BaRuV2O8 (No. 164), (10-10) surface, 14.3 Å thick film / r2SCAN meta-GGA / work function Φ: 4.71 eV
Ta2W2MoS10, neutral V_Ta (site 1 of 2) in a sheet, 30-atom supercell / GGA-PBEsol / work function Φ: 5.82 eV
AuSn4Sb3 (No. 31), (110) surface, 12.0 Å thick film / rMS-RPBEl / EA: 4.16 eV
Co5Pt3Pd2 (No. 123) / DFT-LDA / mean density of states in a window of roughly ±0.4 eV centred on E_F: 1.217 states/eV per atom / spin polarization near the Fermi level: -61.70 % / max. atomic spin moment m_s: 1.911 Bohr magnetons
TiSi3C4 (No. 156), P_C (site 4 of 8), 12.5% P doping / GGA-PBEsol (remark: doubtful) / total spin moment per cell: 0.216 Bohr magnetons / max. atomic spin moment m_s: 0.049 Bohr magnetons
ordered Mg0.25Hg0.75Se0.125S0.125Te0.75 (No. 6) / GGA-PBEsol / ΔE_f: -0.37 eV/atom
BaMgAgGe2 (I-4m2), Sn substituting for Ge, 1 in 10 / GGA-PBEsol / mean density of states in a window of roughly ±0.4 eV centred on E_F: 0.283 states/eV per atom
Ti2CAs (R-3m), (11-20) surface, 4.8 Å film / r2SCAN meta-GGA / work function Φ: 4.44 eV
PtPdSi (No. 129), In_Si, 1 in every 8 substituted / GGA-PBEsol / mean density of states in a window of roughly ±0.4 eV centred on E_F: 0.154 states/eV per atom
ordered Cs0.25Rb0.75BrF (No. 38) / HSE06 hybrid DFT / volume: 28.8 Å3/atom
NiCu5Al4 (No. 8), (010) surface, 6.1 Å thick film / GGA-PBEsol / theoretical electronic band gap: 0.00 eV
ordered Sn0.8Ge0.2Se (No. 79), Pb_Ge, 1 in every 4 substituted / r2SCAN meta-GGA / cell parameter a: 9.463 angstrom / lattice constant c: 6.056 angstrom / mean dopant-site bond length (CN = 5): 3.019 angstrom / relative variation of the volume per atom: 1.180 %